First-principles data

With DFT-PBEsol, we obtain for Ru3AlCo3 (space group No. 160) (remark: not the ground state) a formation energy of 0.09 eV per atom.
With PET-MAD-S 1.6 (machine-learned potential), we obtain for TiW2Re4 (space group No. 107) a formation energy of -0.06 eV per atom.
With DFT-PBEsol, we obtain for HfNiGeSi (space group No. 129) a formation energy of -0.68 eV per atom.
With PET-OMat-S (machine-learned potential), we obtain for V4NbGa3 (space group No. 139) a formation energy of -0.10 eV per atom.